Compound; Symmetry; Theory; Result
orthorhombic CaV2O5; Cmcm, No. 63; r²SCAN+U; "mean Bader charge on calcium atoms 1.62 e; mean Bader charge on vanadium atoms 2.12 e; mean Bader charge on oxygen atoms -1.17 e"
cubic V6FeSn; Pm-3, No. 200; DFT-r2SCAN; abs(m_spin) on Fe (SOC) 2.28 Bohr magnetons
Ba2LaCu3O6; P4/mmm; r²SCAN+U; "EFG tensor eigenvalue V_zz for Ba 13.8 ×10²¹ V/m²; Ba quadrupolar asymmetry parameter η_Q 0.00; Ba quadrupolar coupling constant C_Q (absolute value) 78.5 MHz; highest zero-field quadrupole resonance frequency of the Ba nuclei 39.3 MHz; EFG tensor eigenvalue V_zz for La -11.3 ×10²¹ V/m²; La quadrupolar asymmetry parameter η_Q 0.00"
NiPd4Al5; P4/mmm; DFT-r2SCAN; "interband imaginary permittivity ε″ at 0.5 eV 18; interband imaginary permittivity ε″ at 0.75 eV 4.4; interband imaginary permittivity ε″ at 1 eV 2.4; interband imaginary permittivity ε″ at 1.25 eV 1.9; interband imaginary permittivity ε″ at 1.5 eV 1.4; interband imaginary permittivity ε″ at 2 eV 2.7"
CaMgSbI; R-3m; r²SCAN+rVV10 shifted to the HSE06 gap; "zero-frequency electronic refractive index 2.52; electronic dielectric constant 6.33; real part of the complex refractive index at 589 nm 2.78; static electronic birefringence 0.032; birefringence Δn at 589 nm 0.077; photon energy at which the direct absorption coefficient reaches 1 μm⁻¹ 3.15 eV"
monoclinic BaPb5S6; C2/m, No. 12; r²SCAN+rVV10; "mean Bader charge on barium atoms 1.45 e; mean Bader charge on lead atoms 1.05 e; mean Bader charge on sulfur atoms -1.11 e"
monoclinic AcSCl; P2_1/c, No. 14; r²SCAN+rVV10; "elastic constant C11 59.2 GPa; elastic constant C12 17.9 GPa; elastic constant C13 27.8 GPa; elastic constant C22 51.5 GPa; elastic constant C23 19.5 GPa; elastic constant C33 79.5 GPa"
rhombohedral WCo; R-3m, No. 166; DFT-r2SCAN; "Drude plasma frequency 1.84 eV; RMS Fermi velocity 1.50 ×10⁵ m/s; ρ_0λ product 24.4 ×10⁻¹⁶ Ω m²; minimum plasma frequency 1.67 eV; largest intraband plasma frequency 1.92 eV; best-axis ρλ 21.7 ×10⁻¹⁶ Ω m²"
rhombohedral Y2BiS; R-3m, No. 166; r²SCAN+rVV10; "elastic constant C11 131 GPa; elastic constant C12 35.8 GPa; elastic constant C13 57.8 GPa; elastic constant C33 124 GPa; elastic constant C44 65.7 GPa; elastic constant C14 21.2 GPa"
Pr3NiGa10; Pmmm; DFT-r2SCAN; "Drude plasma frequency 3.53 eV; RMS Fermi velocity 6.21 ×10⁵ m/s; ρ_0λ product 25.9 ×10⁻¹⁶ Ω m²; minimum plasma frequency 2.08 eV; largest intraband plasma frequency 4.08 eV; best-axis ρλ 19.4 ×10⁻¹⁶ Ω m²"
triclinic C18H22MgO14; P-1, No. 2; r²SCAN+rVV10; "mean Bader charge on magnesium atoms 1.77 e; mean Bader charge on hydrogen atoms 0.34 e; mean Bader charge on carbon atoms 0.48 e; mean Bader charge on oxygen atoms -1.27 e"
hexagonal CA6; P6_3/mmc, No. 194; DFT-r2SCAN; "per-atom electron population of the occupied Al(3p) states 0.7; centroid of the occupied Al 3p PDOS (E_VBM = 0) -4.42 eV; per-atom electron population of the occupied O(2p) states 5.2; centroid of the occupied O 2p PDOS (E_VBM = 0) -3.22 eV"